formula  space group  case  theory  remark  result
Ca2SeH2  I4/mmm  -  DFT-LDA  -  formation energy from the elements -1.35 eV per atom
GaAl2BP4  R3m, #160  -  GFN1-xTB (tight binding)  -  volume per atom 19.4 Å³/atom
Mg2In2Br5Cl  I4/mmm, #139  -  HSE06 hybrid DFT  -  calculated band gap 3.82 eV
GaB2NAs2  P3m1, #156  -  DFT (PBEsol)  -  volume per atom 13.1 Å³/atom
InGaSe3  Cmc2_1, #36  -  PBEsol+D3(BJ)  -  hole effective mass (harmonic mean over directions) 0.603 mₑ
BaSr2MgO  P4/mmm, #123  -  SevenNet-0 (machine-learned potential)  -  formation energy from the elements -1.11 eV per atom
Cd5S2Se3  R3m, #160  +1% biaxial strain in the (0001) plane  HSE06 hybrid DFT  -  lattice parameter a 4.312 angstrom; cell parameter along the c axis 51.93 angstrom; mass density 5.142 g/cm³; mean nearest-neighbor separation 2.606 angstrom; shortest Cd–X distance (X in the first shell) 2.552 angstrom; distance from Cd to its farthest first-shell neighbor 2.664 angstrom
Pt3Si2  R-3m  -  r²SCAN+rVV10  -  volume per atom 16.1 Å³/atom
CdBeSSe  P3m1  -  r2SCAN meta-GGA  without LO-TO splitting  highest optical phonon frequency at Γ 620 cm^-1
Ta6GaSi  Pm-3, #200  -  HSE06 hybrid DFT  -  formation energy from the elements -0.23 eV per atom
MgCuAl  I4mm, #107  -  PET-MAD-S 1.6 (machine-learned potential)  -  single-crystal elastic constant C44 52.30 GPa; Voigt-Reuss-Hill Poisson ratio ν_VRH 0.306; polycrystalline longitudinal sound velocity 5.368 km/s; S-wave velocity of the polycrystalline material 2.838 km/s; elastic-constant Debye temperature T_D 377.9 K
Sc2Ru3Sn  C2/m, #12  -  DFT (PBEsol)  -  volume per atom 15.9 Å³/atom